{"formula": "amorphous Nb78Ga15Si7 oxide", "xc": "r2SCAN+rVV10", "remark": "a learned potential made the glass", "mass density ρm [g/cm3]": 4.221, "E-modulus [GPa]": 70.4, "avg. CN of cations": 5.23, "average distance between bonded atoms [Å]": 1.916, "ΔE_form [eV/atom]": -2.74}
{"formula": "amorphous Ni55Ir18P18Ta9", "xc": "r2SCAN", "remark": "a learned potential made the glass", "mass density ρm [g/cm3]": 11.96, "⟨CN⟩": 11.5, "average distance between bonded atoms [Å]": 2.546, "ΔE_form [eV/atom]": -0.306}